- Pt7ZnCu (P312): PBEsol computed energy band gap 0.00 eV
- Mn2B(010) slab (Fddd), 3.5 Å thick film: LDA magnetization M 1.52 μB/atom
- MnCuGa (P-62m): vdW-DF-cx (remark: doubtful: it includes the strain energy of another functional's geometry) formation enthalpy 0.01 eV/atom
- Cs2RhF4Cl2 (I4/mmm), neutral interstitial Cl (Cl_i), supercell size: 36 atoms, reference: pure elements: PBEsol (remark: doubtful) defect formation enthalpy ΔH_f 0.70 eV
- KMg2Cd2As3 (R-3m), (11-20) surface, 11.0 Å film: r²SCAN E_vac − E_CBM 3.48 eV
- Zr4PtCu (P4/mmm), Au on the Pt site (Au_Pt), 1 out of 4: HSE06 energy of substitution 1.23 eV
- VW7 (P4/mmm): BEEF-vdW DOS within ~0.4 eV of E_F 0.428 states/eV per atom
- Hg2OCl (P-1), Ga substituting for Hg (2-fold site), 1 in 16: r²SCAN lattice parameter a 6.017 angstrom, unit-cell parameter b 6.697 angstrom, unit cell dimension c 9.708 angstrom, average distance from the impurity site to the 2 nearest atoms 1.807 angstrom, lattice volume change on a per-atom basis 0.438 %
- Sc4GeN3 (P63/mmc): PBEsol C33 312.1 GPa, C44 115.4 GPa, Voigt-Reuss-Hill Poisson ratio ν_VRH 0.205
- LaIr2B2C(100) slab (I4/mmm), 9.6 Å thick film: r2SCAN+SOC work function 4.14 eV
- Ga3AsSb2 (Pmm2), neutral Sb vacancy (site 2 of 3), 24-atom cell, from the pure elements: LDA (remark: doubtful: it includes the strain energy of another functional's geometry) defect formation enthalpy ΔH_f 2.86 eV
- Sc2RuPd (P4/mmm): PET-MAD-S 1.6 (machine-learned potential) formation enthalpy -0.88 eV/atom
- Hf8C3N4 (C2/m): HSE06 DOS within ~0.4 eV of E_F 0.186 states/eV per atom
- HfTi2C3 (I4/mmm), neutral Hf vacancy, 30-atom cell, from the pure elements: r²SCAN defect formation enthalpy ΔH_f 9.42 eV
- Ti2PtGe2 (P4/mbm): PET-MAD-S 1.6 (machine-learned potential) compression modulus 141 GPa
- HfPd6Zn5(010) slab (Cmmm), 6.0 Å thick film: r²SCAN DOS within ~0.2 eV of E_F 0.584 states/eV per atom
- Pt3TaTeSe7, 2D sheet: HSE06 (remark: doubtful) work function 4.65 eV
- NaCl-type GaTe(110) slab, 4.1 Å thick film: LDA work function 5.06 eV
- Nb2Co3Zn2(0001) slab (R-3m), 12.6 Å thick film: PBEsol+DMFT largest long-lived d-shell local moment in the paramagnetic state 0.533 μ_B, maximum short-time (τ = 0) d-shell moment 1.761 μ_B, quasiparticle mass enhancement factor m*/m_b 1.614
- Cs6OTe2 (P-3), I on the Te site (I_Te), 1 out of 6: DD-RSH-CAM (remark: doubtful) total spin magnetic moment of the cell 1 μ_B
- Nb2Ta3Al (R-3m): HSE06 (remark: doubtful: it includes the strain energy of another functional's geometry) formation enthalpy 0.03 eV/atom
- Mg4PdAu2, (0001) surface slab, approximately 15 Å thick, indexed in the ordered unit cell, with Ag on the outermost Mg sites: r²SCAN DOS within ~0.2 eV of E_F 0.350 states/eV per atom
- GaB2P2Sb(11-20) slab (P3m1), 9.0 Å thick film: r2SCAN+D4 (remark: doubtful: it includes the strain energy of another functional's geometry) γ_surf 0.97 J/m^2
- Cu2InSn (Pmmn), (100) surface, 8.1 Å film: HSE12s (remark: doubtful: it includes the strain energy of another functional's geometry) γ_surf 0.83 J/m^2